C26H36Cd2N2S6 (P-1, No. 2); r2SCAN+rVV10; occupation n_2p per C atom: 2.9; centre of gravity of the occupied C 2p states with respect to the top of the valence band: -5.95 eV; occupation n_3p per S atom: 4.6; centre of gravity of the occupied S 3p states with respect to the top of the valence band: -2.38 eV
Ti6AuAs2 (P-62m); r2SCAN; occupation n_4p per As atom: 3.9; arsenic 4p band centre (filled states only, Fermi level at zero): -4.12 eV